Computed values

SrAuZnGa [R3m] was studied in DFT-PBEsol, where its volume equals 23.0 Å³ per atom.